{"compound": "InGaZnO4 (amorphous, quench rate = 270 K/ps)", "system": "Ga atom (neighbours O at 1.82, 1.83, 1.89 and 1.90 Å; nearest metal Ga at 2.81 Å), quenched, defect-free, sample ID 6", "method": "r2SCAN", "remark": "not checked against measurements; a learned potential made the glass", "initial-state contribution to the Ga 1s binding energy shift from the average over Ga atoms in the defect-free film [eV]": -0.04}